DFT results

Task: estimate the hybrid DFT (HSE06) result for the W2PtPd3(110) surface (Pmm2, #25) (9.0 Å film) (remark: doubtful: it includes the strain energy of another functional's geometry).
Answer: surface energy σ 2.1 J/m2